First-principles data

## reaction Al(N(CH3)2)3* → Al(N(CH3)2)2* + N(CH3)2* on Al-terminated θ-CuAl2(001)
r2SCAN+rVV10//rev-vdW-DF2 results
remark: this method puts whole depositions too far uphill
reaction energy E<sub>rxn</sub>, non-interacting separate adsorbates: 0.07 eV

## the reaction NH3* + I* → NH2* + HI* on Co/Si-terminated CoSi(100)
harmonic transition-state theory on rev-vdW-DF2 results
remark: this method missed its lab check on barriers
log10(k<sub>f</sub>/s⁻¹) at 200 °C, per site at unit coverages: -0.2
log10(k<sub>f</sub>/s⁻¹) at 300 °C, per site at unit coverages: 2.0
log10(k<sub>f</sub>/s⁻¹) at 400 °C, per site at unit coverages: 3.5
base-10 logarithm of the per-site reverse rate constant in s⁻¹ at 300 °C and unit coverages: 10.6

## Se-substituted InGaZnO<sub>4</sub> (R3m, 2.78% of the O sublattice, 1.4×10²¹ cm⁻³), crystal with Ga and Zn in separate layers, periodic array of neutral dopants, site beside 1 Ga and 3 Zn, at the undoped r2SCAN lattice, site symmetry m, no spin-orbit coupling
LAK on r2SCAN geometries results
remark: not checked against measurements; another form is close in energy, and other methods may prefer it
CBM shift upon doping, with host-core alignment: 0.096 eV
spectral weight retained by the conduction band edge: 96 %
percentage contribution of selenium to the conduction band minimum (CBM): 1.2 %

## *MoOF<sub>2</sub> → *MoF<sub>2</sub> + *O over Mo(110)
rev-vdW-DF2 results
remark: this method missed its lab check; the saddle has no imaginary mode on a rigid slab; the barrier may be too low, as DFT didn't follow the whole path
activation barrier relative to the adsorbed reactant: 0.24 eV

## SiO<sub>2</sub> on Si<sub>0.75</sub>Ge<sub>0.25</sub>(110) with the in-plane lattice parameter of the Si<sub>0.75</sub>Ge<sub>0.25</sub> fixed to that of Si, Si dangling bond (backed by three Si, a centre of the Pb family) near the interface, 0.9 Å into the Si0.75Ge0.25 from interface 1, total charge 0, reaction: Si• + HF → Si-F + H
HSE06 + transition-state theory with a kT/h prefactor results
remark: one path at one site in one model; the released atom ends up bonded, not free; not checked against measurements
base-10 logarithm of the zero-point-corrected forward rate in s⁻¹ at 125 °C: 2.5
base-10 logarithm of the zero-point-corrected forward rate in s⁻¹ at 400 °C: 7.0
log10 of the backward rate constant in s⁻¹, including ZPE correction, at 125 °C: -0.5
log10 of the backward rate constant in s⁻¹, including ZPE correction, at 400 °C: 5.2

## InGaZnO<sub>4</sub> with an amorphous structure, O atom (bonded to 1 Ga and 2 Zn; to 1 Ga and 3 Zn without the defect; 2.71 Å from the defect) at an O vacancy (charge 0; the missing O was bonded to 1 In, 1 Ga and 1 Zn; nearest metals In at 1.6 Å, Ga at 1.7 Å, Zn at 2.2 Å, Zn at 3.0 Å and Ga at 3.6 Å)
r²SCAN results
remark: such values missed their lab check; a learned potential made the glass
¹⁷O NMR quadrupolar coupling parameter C_Q: 3.39 MHz
EFG tensor asymmetry: 0.52

## gas-phase reaction MoO2Br2 + HOSiH2OSiH2OH → MoO(OSiH2OSiH2OH)(OH)Br2, second reactant: a molecular model of a pair of neighbouring silanols; surface modeled: silica
ωB97X-D3(BJ) results
Hirshfeld charge q_Mo in reactant 1: 0.83 e
H-O distance (shorter reacting bond in the second reactant): 0.96 Å
H-O Mayer bond order (shorter reacting bond in the second reactant): 0.94
H-O distance (longer reacting bond in the second reactant): 0.97 Å
H-O Mayer bond order (longer reacting bond in the second reactant): 0.93

## 2×1-reconstructed Si(001), otherwise H-terminated, reaction C2H5* → H* + C2H4(g) (β-hydride elimination; the group's β H atom goes to the Si atom that bore the alkyl) at the two atoms of one dimer (Si-C2H5 and Si-H), 2.36 nm² surface cell
r2SCAN+rVV10 results
d_H-Si (new bond, final state): 1.49 angstrom